Calculated properties

Calculations on P on N's site next to interstitial F in wurtzite GaN in P63mc (charge +1, Cs symmetry) with r2SCAN yield a d(F–P) at the defect of 1.670 angstrom and a total spin moment m_spin of 0 Bohr magnetons.